sX-LDA predicts that the (11-20) surface of InSbTe2 [R3m] (8.6 Å film) has a calculated band gap of 0.61 eV.

HISS predicts that the (100) surface of Al5P3As2 [C2] (4.4 Å film) has a calculated band gap of 0.00 eV.

OFR2 predicts that the IrPdSi2 (1 1 0) surface [P21/m] (8.8 Å thick) has a calculated band gap of 0.00 eV.

DFT-HSE06 gives the Cu2ZnCl4 (1 0 1) surface [I-42m] (4.7 Å thick) a calculated band gap of 3.86 eV.